First-principles data

formula	space group	case	functional	mean distance to the nearest neighbour [Å]	height between the outermost atoms [Å]	mean spacing of the layers [Å]
Ga2InTeSe2	Cm	sheet, 2-layer stack	r²SCAN+D3(BJ)	2.531	13.74	8.418